Computed values

1. intermetallic Ba2Sr (Immm, #71): DFT-r2SCAN net moment 0.0 μB/atom
2. strontium manganese arsenide Sr4MnAs4 (P42/nmc, #137): DFT-HSE06 computed gap of one spin 2.07 eV
3. copper mercury platinum oxide CuHgPtO4 (Imma, #74): r2SCAN+U volume 13 Å³/atom
4. beryllium zinc tin arsenide BeZnSn2As4 (I-42m, #121): DFT-r2SCAN r2SCAN gap without the coupling 0.47 eV
5. fcc cobalt metal: DFT-r2SCAN interband ε2 (0.5 eV) 26, interband ε2 (0.75 eV) 34, interband ε2 (1 eV) 25, interband ε2 (1.25 eV) 21, interband ε2 (1.5 eV) 20, interband ε2 (2 eV) 20
6. CaYRh2 (P4/mmm): DFT-r2SCAN unscreened plasma energy of free electrons 5.76 eV, least unscreened plasma energy over polarisations 5.62 eV, lowest plasmon 10.36 eV, plasmonic quality −ε1/ε2 at 633 nm 0.57, sunlight absorbed by an opaque piece 38 %, daylight through a 10 nm film 42 %
7. intermetallic Y3Pt4 (R-3, #148): DFT-r2SCAN shear modulus 33.3 GPa, Young's modulus 91.5 GPa, Poisson ratio 0.38, density 12.1 g/cm³, hydrostatic bulk modulus 122 GPa, universal anisotropy index 0.27
8. rubidium barium iron oxide Rb2BaFeO4 (I-4, #82): DFT-HSE06 computed band gap 2.9 eV